Calculated properties

1. orthorhombic Sc<sub>3</sub>Se<sub>4</sub> [Cmmm]: DFT (r2SCAN) real part of the dielectric function at 633 nm 7.2, imaginary part of the dielectric constant at a wavelength of 633 nm 0.57
2. NbV2 [Fd-3m]: DFT (r2SCAN) real part of the dielectric function at 633 nm 0.44, imaginary part of the dielectric constant at a wavelength of 633 nm 42
3. monoclinic Cu<sub>3</sub>Se<sub>4</sub> [C2/m]: DFT (r2SCAN) real part of the dielectric function at 633 nm -4.2, imaginary part of the dielectric constant at a wavelength of 633 nm 9.7
4. CmAuAl4Ge2 [R-3m]: DFT (r2SCAN) real part of the dielectric function at 633 nm 13, imaginary part of the dielectric constant at a wavelength of 633 nm 19